Within GGA-PBEsol, Pb$_2$W (P6$_2$22) is found to have a formation energy from the elements of 1.00 eV per atom.